First-principles data

Formula	Symmetry	System	Theory	Remark	Result
SiHI₂ adsorbed on (112)-oriented, Si-terminated tetragonal WSi₂ after prior adsorption of 14.5 F atoms/nm²	-	cell cross-section 1.24 nm^2	rev-vdW-DF2	the surface itself rearranges; the layer rearranges into a higher form than its reference, and a lower one may exist; the layer has a lower arrangement that the search missed; may include a further rebuilding of the surface	shortest bond from adsorbate Si to surface Si 2.38 Å; longest I-Si bond length within the adsorbate 2.48 Å; Si-H bond length within the adsorbate 1.50 Å
GaAs (F-43m) with B on 3.12% of the Ga sites (6.9×10²⁰ cm⁻³)	-	periodic array of neutral dopants, at the undoped r2SCAN lattice, no spin-orbit coupling	HSE06 on r²SCAN geometries	this method missed its lab check	theoretical change in the band gap on doping (between the host-like band edges) -0.107 eV
amorphous 1:4:1 indium-gallium-zinc oxide	-	O atom (bonded to 2 Ga and 1 Zn at 1.83 to 2.07 Å), defect-free, melt-quenched sample 3	r²SCAN	such values missed their lab check; a learned potential made the glass	quadrupole coupling C_Q of ¹⁷O 5.93 MHz; field-gradient asymmetry η 0.60
α-quartz SiO2(0001) with 9.7 geminal silanols per nm²	-	etch step (*O)2SiCl2 + HCl(g) → (*O)SiCl3 + *OH (HCl breaking the Si-O back bond), 1.44 nm² cell	rev-vdW-DF2//r²SCAN+rVV10	r2SCAN+rVV10 missed its lab check on barriers	activation barrier (from the adsorbed state) 1.61 eV; transition-state energy (relative to the separated reactants) 1.35 eV; reverse barrier 0.50 eV; overall barrier (largest rise from any state to a later one) 1.61 eV
aqueous Si-O scission with HF₂⁻ as the etching species (Si(OH)₂F-OSi(OH)₃ cluster for SiO₂)	-	associative attack at 1 molar etchant, with 2 more water molecules included explicitly	ωB97M-V/SMD//B3LYP-D4	this method missed its lab check	Gibbs energy of the reactant complex relative to the separated reactants (25 °C) -13.0 kJ/mol; Gibbs energy of the first transition state relative to the separated reactants (Si-F forms, 25 °C) 15.6 kJ/mol; Gibbs energy of the intermediate relative to the separated reactants (adduct, 25 °C) -0.1 kJ/mol; Gibbs energy of the second transition state relative to the separated reactants (Si-O breaks and H transfer, 25 °C) 25.4 kJ/mol; Gibbs energy of the product complex relative to the separated reactants (25 °C) -18.7 kJ/mol
ZnF₂(110) with a single ZnF₂ unit added	-	ligand transfer F* + Sn(acac)2 → acac* + SnF(acac), which hands acac to the added Zn atom (originally bonded to 5 F), 1.65 nm^2 surface supercell	r²SCAN+rVV10	this method missed its lab check on barriers; a higher saddle may lie on the way; a lower path may exist; a more strongly bound state lies off this path; the saddle covers only a later part of the step	overall barrier (largest rise from any state to a later one, desorption included) 1.04 eV
amorphous SnO2	-	reaction Sn-O + H2O → Sn-OH + H-O of one molecule with one Sn-O bond, at one 1.97 Å bond picked for a low product, with the attacked Sn bonded to 5 O, and the leaving O to 2 Sn at an angle of 142° to the bond	r²SCAN+rVV10	not checked against measurements; a learned potential made the glass; other bonds change too; the search is unsure in glasses with a metal	energy of the molecule beside the bond before it reacts (relative to the free gas and the empty glass) -0.81 eV
monoclinic O₂Zr	P2₁/c	As on the Zr site (As_Zr), total magnetic moment 0 μB for q = +1 and 1 μB for q = 0	DD-r²SCAN	one charge is never the lowest (negative U); one vibration describes it poorly; the host also self-traps holes; such values missed their lab check	emission width at 0 K (hole capture at charge 0) 0.47 eV
amorphous 2:1:3 indium-gallium-zinc oxide	-	Ga atom (bonded to 4 O; 3.66 Å from the defect) at an O vacancy with two H 3.6 and 3.9 Å away (charge +2; as one H on metal and a hydroxyl; the missing O was bonded to 1 In and 3 Zn; the metals nearest to the vacant site are Zn at 1.7 Å, Zn at 2.2 Å, Zn at 2.2 Å, In at 2.5 Å and Zn at 3.0 Å)	LAK on r²SCAN geometries	such values missed their lab check; a learned potential made the glass; the sign means little, as η is near 1	quadrupole coupling C_Q of ⁷¹Ga -7.9 MHz
reaction MoH2Cp2* → MoH2(cyclo[CCHCHCHCH])(Cp)* + H* on Mo(110)	-	-	harmonic transition-state theory on optB88-vdW//rev-vdW-DF2	the same calculation in rev-vdW-DF2 missed its lab check on barriers; it probably has a faster way to split	log10 of the reaction probability per collision from the gas (300 °C) 0.0
aqueous-phase hydrolysis of the Ge-O linkage by water in the Ge(OGeH₃)₂(OH)-OGeH₃ cluster representing GeO₂	-	neat H₂O, associative path, 3 added explicit H₂O	B3LYP-D4/C-PCM	this method missed its lab check	Gibbs energy rise at 25 °C (between the two points that set ωB97M-V's barrier) 66.5 kJ/mol
amorphous In-Zn oxide (In:Zn = 1:1)	-	In atom (bonded to 5 O; to 6 O without the defect; 2.03 Å from the defect) at an O vacancy (charge 0; the missing O was bonded to 3 In and 1 Zn; nearest metals Zn at 1.6 Å, In at 2.0 Å, In at 2.0 Å, In at 2.9 Å and In at 3.1 Å)	LAK on r²SCAN geometries	such values missed their lab check, which had only other elements; a learned potential made the glass; the sign means little, as η is near 1	quadrupole coupling C_Q of ¹¹⁵In -125 MHz
Mo₅Si₃	I4/mcm	W₅Si₃-type phase, stretched in the [001] direction under uniaxial stress conditions	r²SCAN	past the first instability in r2SCAN	distance between the Mo-Mo neighbours that the load stretches most (at 10% tensile strain) 2.692 Å; distance between the Mo-Mo neighbours that the load stretches most (at 12.5% tensile strain) 2.753 Å; distance between the Mo-Mo neighbours that the load stretches most (at 15% tensile strain) 2.814 Å; distance between the Mo-Mo neighbours that the load stretches most (at 17.5% tensile strain) 2.875 Å; distance between the Mo-Mo neighbours that the load stretches most (at 20% tensile strain) 2.937 Å; distance between the Mo-Mo neighbours that the load stretches most (at 22.5% tensile strain) 2.998 Å
cubic BAs	F-43m	Ge on B's site, net spin 0 μB at charge +1 and 1 μB at charge 0	HISS	such barriers missed their lab check, and real ones can be far lower	classical capture barrier from the configuration-coordinate curves (electron capture at charge +1) 0.00 eV; Marcus capture barrier (electron capture at charge +1) 0.00 eV
the reaction Si3H8* + Cl* → SiH3SiH2SiH2* + HCl* on Si-terminated NbSi2(10-12) precovered with 9.1 Cl per nm²	-	1.53 nm² cell	harmonic transition-state theory on RPBE//rev-vdW-DF2	the surface itself rearranges; the layer rearranges into a lower form than its reference; the layer rearranges into a higher form than its reference, and a lower one may exist; the layer has a lower arrangement that the search missed; the barrier may be too high, as the path starts above the reactants' lowest state; the search may have missed a lower arrangement of the layer; may include a further rebuilding of the surface	log10 of the backward rate constant in s⁻¹ (300 °C, per site at unit coverages) -13.6
Si₂Zr	Cmcm	unsupported 0.55-nm-thick nanosheet with (001) faces, made, 3-atomic-layer film with current flowing along [100] at 300 K	r²SCAN	not checked against measurements	ballistic conductance per width 5.15 G₀/nm; ballistic conductance per cross-sectional area 0.726 ×10¹⁵ S/m²; ratio to the bulk's ballistic conductance per area 2.19; ratio to the bulk's conductivity (at the same constant relaxation time) 1.96
amorphous InGaZnO4 of low density (5.24 g/cm³)	-	Ga atom (neighbours O at 1.83, 1.84 and 1.85 Å; H at 1.52 Å; nearest metal Ga at 2.97 Å; 1.52 Å from the defect) at an O vacancy with one H 3.1 Å away (charge -1; as H on metal; the missing O was bonded to 1 In, 2 Ga and 1 Zn; the metals nearest to the vacant site are Zn at 1.6 Å, In at 2.0 Å, Ga at 2.3 Å, In at 3.2 Å and Ga at 3.4 Å)	r²SCAN ΔSCF	not checked against measurements; a learned potential made the glass; it may ionize in a larger cell; metals trap two of the electrons, and in HSE06 such forms are almost never as stable as charge +1; without the cell's charged background, about 0.2 eV higher per unit of positive charge	core-level Ga 2p binding-energy shift (relative to its element's mean in the defect-free film) -0.45 eV
hexagonal La2O3	P-3m1	vanadium (V, which isn't a vacancy) on La's site, net spin 2 μB at charge 0 and 3 μB at charge -1	HSE	one vibration describes it poorly; the host also self-traps holes; such values missed their lab check	emission width at 0 K (hole capture at charge -1) 0.41 eV
WCl5 adsorbed on bare TiN(111), ending in Ti	-	coverage 1.08 per nm², intact	r²SCAN+rVV10	the program warned about an electronic state; may include a change of the slab's magnetic state; the slab's magnetism is unchecked; the slab's magnetism is probably much exaggerated; at best metastable, as a reacted form is lower in r2SCAN+rVV10	net Bader charge on the adsorbate -2.97 e; work function change on adsorption 0.55 eV; magnitude of the adsorbate's Hirshfeld spin moment 0.26 μB
wurtzite-structure GaN with 33.3% of its cation sites occupied by Lu	-	biaxially strained (-1%) (0001) film, single Ga₃₂Lu₁₆N₄₈ SQS, coherent polarization reversal through the layered hexagonal phase	HSE06 on r²SCAN+rVV10 geometries	not checked against measurements	switching barrier 406.7 meV per formula unit
H abstraction from cod, Cu(hfac)(cod)* → Cu(cyclo[CH₂CH₂CHCHCH₂CHCHCH])(hfac)* + H*, on CH₃-covered (3.8 nm⁻²) θ-CuAl₂(001) terminated by Al	-	1.83 nm² cell, cod: 1,5-cyclooctadiene, hfac: hexafluoroacetylacetonate	harmonic transition-state theory on r²SCAN+rVV10//rev-vdW-DF2	the same calculation in rev-vdW-DF2 missed its lab check on clean surfaces' barriers; the surface itself rearranges; the search may have missed a lower arrangement of the layer; may be too fast, as any rise to the separated fragments isn't counted	log10 of the reaction probability per collision from the gas (300 °C, if the layer doesn't block it) 0.0
Ca and Nb co-doped wurtzite GaN (8.33% and 4.17% of cation sites, respectively)	-	stress-free, Ga₄₂Ca₄Nb₂N₄₈ SQS supercell, one configuration, monodomain	r²SCAN	not checked against measurements	elastic constant C11 304 GPa; elastic constant C12 126 GPa; elastic constant C13 106 GPa; elastic constant C33 309 GPa; elastic constant C44 82 GPa
(10-14) NiCl₂ surface	-	ligand transfer Cl* + Zn(CH3)2 → CH3* + ZnCl(CH3), which hands CH3 to a top Ni atom (originally bonded to 5 Cl), 1.44 nm^2 surface supercell	HSE06-D3(BJ)//r²SCAN+rVV10	not checked against measurements; its electronic state is in doubt; the product has a lower form	reaction energy (from the separated reactants to the separated products) 1.41 eV
(V_O + 2H) defect near the interface of orthorhombic Hf₀.₅Zr₀.₅O₂(100) on an amorphous SiO₂ layer	-	offset 5.9 Å from interface no. 1 toward the interior of the orthorhombic Hf₀.₅Zr₀.₅O₂	HSE	one site in one model; a metastable level; this method missed its lab check	transition level above valence band of orthorhombic Hf0.5Zr0.5O2 (+2/+1) 4.73 eV; transition level above valence band of orthorhombic Hf0.5Zr0.5O2 (+1/0) 2.11 eV
amorphous-phase Ga₂O₃	-	O atom (neighbours Ga at 1.87 Å (which has 4 O), Ga at 1.91 Å (4 O), Ga at 1.92 Å (3 O); 3.22 Å from the defect) at an O vacancy (charge 0; the missing O was bonded to 3 Ga; nearest metals Ga at 1.4 Å, Ga at 1.7 Å, Ga at 2.5 Å, Ga at 3.3 Å and Ga at 3.4 Å), 1 eV broadening applied, energy calibrant: measured ZnO peak	LAK with a full core hole on r²SCAN geometries	such values missed their lab check; a learned potential made the glass	onset of the O K-edge absorption (where the cross-section reaches 0.25 Mb) 532.49 eV; centroid of the O K-edge absorption (over 528 to 548 eV) 538.88 eV; peak energy of the O K-edge absorption (1st of 3 peaks) 534.2 eV; peak energy of the O K-edge absorption (2nd of 3 peaks) 538.0 eV; peak energy of the O K-edge absorption (3rd of 3 peaks) 546.4 eV
Rh(acac)3* → Rh(CH₃C(O)CHC(CH₂)O)(acac)2* + H* step on Rh(211) with 10.1 H per 100 Å² preadsorbed	-	1.78 nm² cell, acac: acetylacetonate	RPBE//rev-vdW-DF2	the reactant is unbound in this method, so this means little	activation barrier from the adsorbed reactant 0.82 eV
TiO₂:Y (rutile, 2 Y_Ti + 1 V_O in 8 f.u.)	-	most stable candidate in the search, (101) layer of P1 symmetry locked in plane to the MoO₂ lattice	LDA	not checked against measurements; the film keeps a shear from its dopants' order	strain imposed on the film's plane through the basal lattice constant (positive if tensile) 2.52 %; strain imposed on the film's plane through lattice constant c (positive if tensile) -11.03 %
vitreous Zr₂Al₂O₇	-	reaction Zr-O + NH3 → Zr-NH2 + H-O of one molecule with one Zr-O bond, at one 2.17 Å bond picked as typical, with the attacked Zr bonded to 8 O, and the leaving O to 1 Al and 2 Zr at angles of 97° and 112° to the bond, before the molecule comes	r²SCAN+rVV10	a learned potential made the glass	Bader charge of the attacked Zr 2.66 e; Bader charge of the leaving O -1.43 e
gaseous Hf(NMe2)2(OEt)	-	name: bis(dimethylamido)(ethoxo)hafnium	G0W0@ωB97X-D3(BJ)//ωB97X-D3(BJ)	not checked against measurements	binding energy of occupied level 7 (counted from the highest, with levels of like energy grouped) 12.8 eV; binding energy of occupied level 8 (counted from the highest, with levels of like energy grouped) 13.1 eV; binding energy of occupied level 9 (counted from the highest, with levels of like energy grouped) 13.5 eV; binding energy of occupied level 10 (counted from the highest, with levels of like energy grouped) 13.7 eV; binding energy of occupied level 11 (counted from the highest, with levels of like energy grouped) 14.3 eV; binding energy of occupied level 12 (counted from the highest, with levels of like energy grouped) 14.9 eV
otherwise adsorbate-free Si(001)-(2×1) slab containing rebonded SB steps	-	reaction CH3* + H* → CH4(g) (recombinative desorption) at the two atoms of the upper terrace's last dimer (Si-CH3 and Si-H), periodic surface cell, 4.73 nm²	transition-state theory on rev-vdW-DF2//r²SCAN+rVV10	r2SCAN+rVV10 missed its lab check on barriers; the steps were kept buckled, though a level form with spins is lower in some methods	log10 of the rate constant of crossing the barrier in s⁻¹ (400 °C) -6.0; log10 of the rate constant of crossing the barrier in s⁻¹ (600 °C) -1.5; log10 of the rate constant of crossing the barrier in s⁻¹ (800 °C) 1.3; log10 of the rate constant of crossing the barrier in s⁻¹ (1000 °C) 3.3
CHOH on the (0001) surface of ruthenium precovered with 5.9 oxygen atoms per nm²	-	cell cross-section 1.02 nm^2	rev-vdW-DF2	this method missed its lab check on clean surfaces; an adsorbed state may be short-lived	change in adsorption energy from the clean surface (positive if weaker) 0.03 eV
B₂Ta	P6/mmm	C in an interstitial position (Cᵢ), lowest-energy site, C coordinated by 2 B, host B displaced off-lattice, C referenced to CH₄ with H₂ as by-product	r²SCAN	not checked against measurements; the real crystal is probably full of vacancies, unlike this ideal one	solution energy (without zero-point energy) 6.98 eV; solution energy (with zero-point energy) 6.45 eV